Calculated properties

Compound, Symmetry, Theory, Bulk modulus K [GPa]
LiSi, "I4₁/a, #88", DFT (r2SCAN), 56